Calculated properties

| Formula | Case | Functional | Remark | Result |
|---|---|---|---|---|
| Ge(110) with a monolayer of H (one on each outermost Ge atom) | etch step (*Ge)(*GeH)2Ge• + PF5(g) → (*Ge)(*GeH)2GeF + PF4(g) (the dangling bond taking F from PF5), 1.36 nm² cell | r²SCAN+rVV10 | not checked against measurements; a state is metallic, and so sensitive to the k-mesh | adsorption energy ΔE_ads of the unreacted species (more negative = more strongly bound) -0.29 eV |
| α-Al2O3(0001) after chlorination, bearing 5.1 terminal Cl and 5.1 bridging OH per nm² | reaction O-H* + Ta(NMe2)5 → O-Ta(NMe2)4* + HNMe2 (first ligand exchange), 1.37 nm² cell | HSE06-D3(BJ)//r²SCAN+rVV10 | not checked against measurements | E_ads of the unreacted molecule (negative = bound) -0.63 eV; best-site reaction energy including product desorption, from separated reactants to separated products (best of the sites found) 0.26 eV |
| amorphous SiO2 with 4.1 OH per nm² | etch step (*O)SiF3 + HF(g) → *OH + SiF4(g) (HF breaking the last Si-O back bond; once the site has reacted with 2 HF), at a site where one Si atom starts bonded to F at 1.56, F at 1.57, F at 1.57, O at 1.60 Å, 1.45 nm² cell | ωB97M-V//r²SCAN+rVV10 with a CCSD(T) cluster correction | not checked against measurements; one patch of a glass that a learned potential made; one site of one small amorphous model; the surface is metastable, as it has a lower form | adsorption energy E_ads prior to reaction, with negative values for exothermic adsorption -0.56 eV |
| H-terminated Si(100)-(2×1) (one H per dimer atom) | etch step H2O2(g) → H2O (near the surface, with no covalent bond to it) + O (on the site's neighbour Si and a further Si), with the surface's Si-Si and As-Si parted (the first reaction of H2O2 near the Si-Si back bond of (*Si)2(*SiH)SiH; doped with As; As in place of a subsurface Si, two bonds from the site), 1.18 nm² cell | r²SCAN+rVV10 | not checked against measurements; a state is metallic, and so sensitive to the k-mesh | adsorption energy ΔE_ads of the unreacted species (more negative = more strongly bound) -0.34 eV |